Calculated properties

Compound; Symmetry; System; lab value; Method; Remark; Result
barium hafnium tungsten sulfide (BaHf₂W₂S₆); No. 123; -; -; revPBE; -; DOS within ~0.4 eV of E_F 0.278 states/eV per atom
intermetallic CoAl; No. 166; collinear AFM, moments changing sign from one (10-11) plane to the next; -; GGA-PBE; -; "DOS within ~0.4 eV of E_F 1.085 states/eV per atom; highest spin magnetic moment among all atomic sites 0.000 Bohr magnetons; energy relative to the ferromagnetically initialized state 20.11 meV per Co atom"
Si₃P₄; No. 220; -; -; PBE+D3(BJ); -; DOS within ~0.4 eV of E_F 0.284 states/eV per atom
cadmium manganese telluride (CdMn₃Te₄); No. 164; collinear AFM, moments changing sign from one (10-10) plane to the next; -; vdW-DF-C09; -; "DOS within ~0.4 eV of E_F 0.329 states/eV per atom; highest spin magnetic moment among all atomic sites 4.265 Bohr magnetons"
SnGeBi₄Te₈; No. 12; (001) plane strained biaxially by -0.75%; -; GGA-PBE; -; DOS within ~0.4 eV of E_F 0.448 states/eV per atom
Nb3Ru2Al7; Fmmm; -; -; SCAN; -; DOS within ~0.4 eV of E_F 0.647 states/eV per atom
zirconium titanium molybdenum silicide (ZrTi₂MoSi₈); No. 21; -3.6% axial strain in the [001] direction; -; rev-vdW-DF2; -; DOS within ~0.4 eV of E_F 0.363 states/eV per atom
niobium nickel silicide (NbNiSi); No. 131; -; -; r²SCAN; -; DOS within ~0.4 eV of E_F 0.838 states/eV per atom
Ge₃Si₅C₅Sn₃; No. 156; -; -; rSCAN; -; DOS within ~0.4 eV of E_F 0.145 states/eV per atom
Cu₂SSe; No. 156; -; -; DFT-LDA; -; DOS within ~0.4 eV of E_F 0.352 states/eV per atom
Sn₂S₂SeTe; No. 156; -; -; revPBE+D3(BJ); -; DOS within ~0.4 eV of E_F 0.260 states/eV per atom
tantalum zirconium niobium oxide (TaZr₂NbO₈); No. 115; pressure: 2.5 GPa; -; GGA-PBEsol; doubtful; DOS within ~0.4 eV of E_F 0.523 states/eV per atom
intermetallic PtAl₄; No. 68; -; -; GGA-PBE; -; "DOS within ~0.4 eV of E_F 0.402 states/eV per atom; largest normal-mode wavenumber at the simulation cell's Brillouin-zone center 357.6 1/cm"
Si₃Ge₈C; No. 6; -; -; PBE+D3; -; DOS within ~0.4 eV of E_F 0.092 states/eV per atom
hafnium zirconium niobium oxide (Hf₂ZrNbO₈); No. 115; +1% biaxial (110) strain at constant perpendicular cell length; -; rev-vdW-DF2; doubtful; DOS within ~0.4 eV of E_F 0.259 states/eV per atom
Ga₅SbP₄As₂; No. 8; same cell size and shape as Ga₅AlP₄As₂; -; revPBE+D3(BJ); -; DOS within ~0.4 eV of E_F 0.188 states/eV per atom
intermetallic LuMn₄Al₈; No. 139; -; -; GGA-PBEsol; -; DOS within ~0.4 eV of E_F 0.666 states/eV per atom
platinum sulfide (PtS₂); No. 205; -; -; GGA-PBE; -; DOS within ~0.4 eV of E_F 0.642 states/eV per atom
intermetallic Ru₄RhCoAl₆; No. 99; -; -; WC; -; DOS within ~0.4 eV of E_F 0.543 states/eV per atom
InCuO; C2/c; at 10 GPa; -; DFT-LDA; doubtful: the average over energy may be far from the value at the Fermi level itself, and can even change the other way; DOS within ~0.4 eV of E_F 0.201 states/eV per atom
intermetallic Au₃Ag₄In₅; No. 8; (010) plane strained biaxially by -0.75%; -; optB88-vdW; -; "DOS within ~0.4 eV of E_F 0.310 states/eV per atom; mean biaxial stress (tension positive) -0.839 GPa"
NbSiC₂; No. 156; (0001) plane strained biaxially by -2%; -; GGA-PBE; doubtful: the average over energy may be far from the value at the Fermi level itself, and can even change the other way; DOS within ~0.4 eV of E_F 0.340 states/eV per atom
LaSb; I4/mmm; on the lattice of NdSb; -; r²SCAN; -; DOS within ~0.4 eV of E_F 0.134 states/eV per atom
magnetite (Fe₃O₄); -; -; ordered moment = 3.82 μB (for Fe, A site, polarized neutron diffraction); r²SCAN; not the ground state; "DOS within ~0.4 eV of E_F 0.446 states/eV per atom; spin polarization near E_F -99.79 %; highest spin magnetic moment among all atomic sites 4.041 Bohr magnetons"
molybdenum iron sulfide (Mo₄FeS₈); No. 216; same cell size and shape as V₄FeS₈; -; GGA-PBEsol; -; "DOS within ~0.4 eV of E_F 0.613 states/eV per atom; spin polarization near E_F -11.95 %; highest spin magnetic moment among all atomic sites 2.814 Bohr magnetons"
zirconium aluminum carbide (Zr₄Al₃C₆); No. 194; -; -; vdW-DF-C09; -; DOS within ~0.4 eV of E_F 0.097 states/eV per atom
Si3C2Ge; Cm; at 3 GPa; -; GGA-PBEsol; -; DOS within ~0.4 eV of E_F 0.181 states/eV per atom
VMo2N3; P63/mmc; -; -; AM05+SOC; -; DOS within ~0.4 eV of E_F 0.464 states/eV per atom
intermetallic PdNi₂; No. 71; spin-polarized, FM; -; GGA-PBE; -; "DOS within ~0.4 eV of E_F 1.510 states/eV per atom; spin polarization near E_F -66.63 %; highest spin magnetic moment among all atomic sites 0.749 Bohr magnetons"
chromium telluride (Cr₅Te₈); No. 164; (0001) plane strained biaxially by -2%; -; GGA-PBE; -; "DOS within ~0.4 eV of E_F 0.422 states/eV per atom; spin polarization near E_F 68.02 %; highest spin magnetic moment among all atomic sites 3.111 Bohr magnetons; strain energy per atom 5.098 meV per atom; mean biaxial stress (tension positive) -1.644 GPa"
Cu2Sb; P4/nmm; -; -; rVV10; -; DOS within ~0.4 eV of E_F 0.338 states/eV per atom
PbSi₂Ge₃; No. 8; same cell size and shape as SnSi₂Ge₃; -; GGA-PBEsol; -; DOS within ~0.4 eV of E_F 0.124 states/eV per atom